DFT results

Crystal  Space group  Theory  Formation energy [eV per atom]
RuCu2Ag  F-43m  r2SCAN meta-GGA  0.50